Al₃Te₅ (aluminum telluride) in P-1 by r2SCAN → density ρ 4.36 g/cm3, atomisation energy per atom 3.21 eV atom⁻¹
HfSiTe in P4/nmm by r2SCAN → density ρ 8.04 g/cm3, formation energy ΔEcp relative to the most competing phases -9 meV/atom, atomisation energy per atom 5.23 eV atom⁻¹, DOS(EF) 0.21 per eV per atom; vs experiment: density 8.47 g/cm³ (calculated from lattice parameters)
intermetallic PaIrSn in F-43m by r2SCAN → density ρ 12.55 g/cm3, formation energy ΔEcp relative to the most competing phases 0 meV/atom, atomisation energy per atom 6.35 eV atom⁻¹
TlInF6 in P1 by r2SCAN → density ρ 6.70 g/cm3, atomisation energy per atom 3.58 eV atom⁻¹
MgBe₁₃Te₁₄ (magnesium beryllium telluride) in P3 by r2SCAN → density ρ 4.90 g/cm3, formation energy ΔEcp relative to the most competing phases 23 meV/atom, atomisation energy per atom 3.45 eV atom⁻¹
Ta6PtAl in Pm-3 by r2SCAN → density ρ 15.75 g/cm3, formation energy ΔEcp relative to the most competing phases 36 meV/atom, atomisation energy per atom 7.41 eV atom⁻¹, DOS(EF) 1.06 per eV per atom
Cs₁₁BaYZr₅As₁₂ in P1 by r2SCAN → density ρ 4.07 g/cm3, formation energy ΔEcp relative to the most competing phases 53 meV/atom, atomisation energy per atom 3.46 eV atom⁻¹
ScHO in F-43m by r2SCAN → density ρ 3.51 g/cm3, formation energy ΔEcp relative to the most competing phases 25 meV/atom, atomisation energy per atom 5.45 eV atom⁻¹
BeGeAs₂ in I-42d by r2SCAN → density ρ 4.85 g/cm3, formation energy ΔEcp relative to the most competing phases -65 meV/atom, atomisation energy per atom 3.59 eV atom⁻¹
HoScS3 in Pnma by r2SCAN → density ρ 4.82 g/cm3, formation energy ΔEcp relative to the most competing phases 9 meV/atom
Ca₂CuO₃ (calcium copper oxide) in Immm by r²SCAN+U → density ρ 4.27 g/cm3, formation energy ΔEcp relative to the most competing phases -4 meV/atom; vs experiment: density 4.21 g/cm³ (single crystal, X-ray density)
rhombohedral Al4C3 in R-3m by r2SCAN → density ρ 2.99 g/cm3, formation energy ΔEcp relative to the most competing phases -224 meV/atom, atomisation energy per atom 5.54 eV atom⁻¹; vs experiment: density 2.99 g/cm³ (specific gravity)
orthorhombic DyAlO₃ by r2SCAN → density ρ 7.78 g/cm3, formation energy ΔEcp relative to the most competing phases -9 meV/atom; vs experiment: density 7.702 g/cm³ (perovskite, from unit-cell volume)
Y₂Se₃ (yttrium selenide) in Immm, no spin by r2SCAN → density ρ 4.69 g/cm3, atomisation energy per atom 5.36 eV atom⁻¹; vs experiment: Y2Se3 (Fddd): density 5.13 g/cm³
Nb2O3 in C2/c by r2SCAN → density ρ 6.87 g/cm3, formation energy ΔEcp relative to the most competing phases 39 meV/atom, atomisation energy per atom 6.82 eV atom⁻¹, DOS(EF) 0.22 per eV per atom
spinel CdRh₂O₄ by r2SCAN → density ρ 7.46 g/cm3, formation energy ΔEcp relative to the most competing phases -52 meV/atom, atomisation energy per atom 4.38 eV atom⁻¹
Pd₁₉Pt₂Au₆O₃₀ (palladium platinum gold oxide) in C2/m by r2SCAN → density ρ 9.18 g/cm3, formation energy ΔEcp relative to the most competing phases 39 meV/atom, atomisation energy per atom 3.86 eV atom⁻¹, DOS(EF) 0.19 per eV per atom
AlSbO₄ in P2/c by r2SCAN → density ρ 5.89 g/cm3, formation energy ΔEcp relative to the most competing phases 11 meV/atom, atomisation energy per atom 5.22 eV atom⁻¹
Ti2Ge in I4/mmm by PBEsol → density ρ 5.93 g/cm3, formation energy ΔEcp relative to the most competing phases 32 meV/atom, DOS(EF) 0.96 per eV per atom
GeS₂ in Cmc2₁ by r²SCAN+rVV10 → density ρ 3.26 g/cm3, formation energy ΔEcp relative to the most competing phases 30 meV/atom, atomisation energy per atom 3.77 eV atom⁻¹; vs experiment: GeS2 (phase not stated): density 2.942 g/cm³, cohesive energy 3.63 eV per atom (heats of formation)
Y2Ti4O11 in R-3c by r2SCAN → density ρ 4.90 g/cm3, atomisation energy per atom 6.85 eV atom⁻¹
Zr₃BeAlC₄ (zirconium beryllium aluminum carbide) in R3m by r²SCAN+rVV10 → density ρ 5.66 g/cm3, formation energy ΔEcp relative to the most competing phases 12 meV/atom, atomisation energy per atom 7.04 eV atom⁻¹, DOS(EF) 0.11 per eV per atom
TiN (titanium nitride) in P6₃/mmc by r2SCAN → density ρ 5.38 g/cm3, atomisation energy per atom 6.64 eV atom⁻¹, DOS(EF) 0.322 per eV per atom; vs experiment: TiN (NaCl type, Fm-3m): cohesive energy 6.62 eV per atom; TiN (face-centred cubic, Fm-3m): density 5.43 g/cm³
Zr₆C₂ON₂ in C2/m by r2SCAN → density ρ 6.83 g/cm3, formation energy ΔEcp relative to the most competing phases 24 meV/atom, atomisation energy per atom 7.27 eV atom⁻¹, DOS(EF) 0.29 per eV per atom
Hf4MoN2 in I4/mmm by r2SCAN → density ρ 13.19 g/cm3, formation energy ΔEcp relative to the most competing phases 59 meV/atom, atomisation energy per atom 7.00 eV atom⁻¹, DOS(EF) 0.53 per eV per atom
In₄Sn(PF₆)₄Cl₂ in C2 by r²SCAN+rVV10 → density ρ 3.45 g/cm3, formation energy ΔEcp relative to the most competing phases 71 meV/atom, atomisation energy per atom 4.00 eV atom⁻¹
Ti₂InB₂ (titanium indium boride) in P-6m2 by r2SCAN → density ρ 5.98 g/cm3, formation energy ΔEcp relative to the most competing phases -24 meV/atom, atomisation energy per atom 5.63 eV atom⁻¹, DOS(EF) 0.27 per eV per atom
wurtzite GaP in P6₃mc by r2SCAN → density ρ 4.13 g/cm3, formation energy ΔEcp relative to the most competing phases 10 meV/atom, atomisation energy per atom 3.63 eV atom⁻¹; vs experiment: GaP (F-43m): cohesive energy 165.8 kcal/mol; GaP (cubic -43m, F-43m): density 4130 kg/m³
Al₃CrO₆ (aluminum chromium oxide) in R3 by r2SCAN → density ρ 4.32 g/cm3, formation energy ΔEcp relative to the most competing phases 21 meV/atom, atomisation energy per atom 6.20 eV atom⁻¹
Nb₄C₂NCl₂ in P-3m1 by vdW-DF3-opt2 → density ρ 6.44 g/cm3, formation energy ΔEcp relative to the most competing phases 56 meV/atom, DOS(EF) 0.37 per eV per atom
InTaS₃ (indium tantalum sulfide) in Pnma by r²SCAN+rVV10 → density ρ 5.88 g/cm3, formation energy ΔEcp relative to the most competing phases 120 meV/atom, atomisation energy per atom 4.95 eV atom⁻¹
LiSm₃SiSe₃S₄ in P6₃ by HSE06 → density ρ 5.36 g/cm3, formation energy ΔEcp relative to the most competing phases -25 meV/atom